Computed values

Formula, Symmetry, Method, Result
WCo7, P-6m2, r2SCAN, average second-order on-site IFC of W atoms 214 N/m; average second-order on-site IFC of Co atoms 155 N/m
Ti2Ge3Si, Pmma, r2SCAN, average second-order on-site IFC of Ti atoms 169 N/m; average second-order on-site IFC of Ge atoms 147 N/m; average second-order on-site IFC of Si atoms 133 N/m
BaVAs2O8, P21/c, r2SCAN+U, average second-order on-site IFC of Ba atoms 72 N/m; average second-order on-site IFC of V atoms 571 N/m; average second-order on-site IFC of As atoms 757 N/m; average second-order on-site IFC of O atoms 273 N/m
KNaNbOF5, P4/nmm, r2SCAN, average second-order on-site IFC of K atoms 36 N/m; average second-order on-site IFC of Na atoms 61 N/m; average second-order on-site IFC of Nb atoms 703 N/m; average second-order on-site IFC of O atoms 286 N/m; average second-order on-site IFC of F atoms 120 N/m